{"formula": "YBC", "sg": "Cmcm", "xc": "HSE06", "volume [Å³/atom]": 12.9}
{"formula": "cubic perovskite LiEuH3", "xc": "r2SCAN", "calculated band gap [eV]": 0.00}
{"formula": "LiMgAs", "sg": "F-43m", "xc": "r2SCAN+rVV10", "energy given off on taking up O2 [eV per molecule]": 9.07, "mass that the first step takes up as O2 [%]": 15.1}
{"formula": "Ag6V2O7", "sg": "P1", "xc": "HSE06", "calculated least direct gap [eV]": 1.39}
{"formula": "ScRhAs", "sg": "F-43m", "xc": "r2SCAN", "energy of formation [eV/atom]": -1.03}
{"formula": "Sr(OCN)2", "sg": "Fdd2", "xc": "r2SCAN", "density [g/cm³]": 2.81, "energy above competing phases [meV/atom]": 108, "cohesive energy [eV/atom]": 5.87}
{"formula": "LuPdAs", "sg": "F-43m", "xc": "r2SCAN", "energy of formation [eV/atom]": -1.15}
{"formula": "NiMnO(SO4)", "sg": "C2/c", "xc": "r2SCAN+U", "volume [Å³/atom]": 11.6}
{"formula": "LuPt2", "sg": "P6_3/mmc", "xc": "PBE", "net moment [μB/atom]": 0.00}
{"formula": "MnFe2P2", "sg": "I4/mmm", "xc": "r2SCAN", "net moment [μB/atom]": 0.75}
{"formula": "UW3N6", "sg": "P6_3/mcm", "xc": "r2SCAN", "shear modulus [GPa]": 157, "Young's modulus [GPa]": 389}
{"formula": "SrPbLuTaO6", "sg": "R3", "xc": "r2SCAN", "density [g/cm³]": 8.82, "energy above competing phases [meV/atom]": 13, "cohesive energy [eV/atom]": 6.43}
{"formula": "KFe(CN)3", "sg": "R3m", "xc": "r2SCAN", "volume [Å³/atom]": 15.4}
{"formula": "BeB6", "sg": "C2/m", "xc": "PBE", "energy of formation [eV/atom]": 0.26, "experiment": "BeB6 (phase not stated): formation enthalpy -26 kcal/mol (298 K)"}
{"formula": "Fe4O5F", "sg": "P1", "xc": "r2SCAN+U", "energy of formation [eV/atom]": -1.77}
{"formula": "ScRu2Cu3Zn4", "sg": "P4/mmm", "xc": "r2SCAN", "energy of formation [eV/atom]": -0.13}
{"formula": "Bi3O4I", "sg": "P4/mmm", "xc": "HSE06", "calculated least direct gap [eV]": 2.75}
{"formula": "Na3Ag2V3F22", "sg": "P-1", "xc": "r2SCAN+U+rVV10", "volume [Å³/atom]": 13.8}
{"formula": "CsOsO3", "sg": "P63/mmc", "xc": "r2SCAN", "energy of formation [eV/atom]": -1.42}
{"formula": "Sc2BC2", "sg": "I4/mmm", "xc": "r2SCAN", "density [g/cm³]": 3.49, "energy above competing phases [meV/atom]": -21, "states at Fermi level [per eV per atom]": 0.35}
{"formula": "RbBiFe2O5", "sg": "Cmc2_1", "xc": "r2SCAN+rVV10, an upper bound", "depth of the polar well [meV per atom]": 59.5, "barrier to reversing the polarisation [meV per atom]": 59.5}
{"formula": "H3PO2", "sg": "Cmc2_1", "xc": "r2SCAN+D4", "calculated band gap [eV]": 5.42}
{"formula": "SrZrN2", "sg": "R-3m", "case": "start: r²SCAN", "xc": "G₀W₀@r2SCAN", "least direct gap by G0W0 from r2SCAN [eV]": 1.68, "excess of the least direct gap over the band gap by G0W0 from r2SCAN [eV]": 0.53}
{"formula": "RbCu2Br3", "sg": "Cmcm", "case": "compare: mixture", "xc": "RPBE against the same mixture", "energy in RPBE above the mixture of its competing phases [meV per atom]": -6}